Calculated properties

## hexagonal Y$_{3}$Pd$_{3}$Ag$_{2}$ (P6$_{3}$/mcm, no. 193)
r²SCAN results
wavelength (dip in reflectance): 460 nm
reflectance (dip in reflectance): 31 %

## tetragonal Hf$_{2}$NbTe (P4/mmm, no. 123)
r²SCAN results
wavelength (dip in reflectance): 450 nm
reflectance (dip in reflectance): 42 %

## tetragonal PtAlTeO$_{6}$ (P4$_{2}$nm, no. 102)
r²SCAN results
wavelength (dip in reflectance): 580 nm
reflectance (dip in reflectance): 9 %

## Sc2MgAu4Al (R-3m)
r²SCAN results
wavelength (dip in reflectance): 480 nm
reflectance (dip in reflectance): 37 %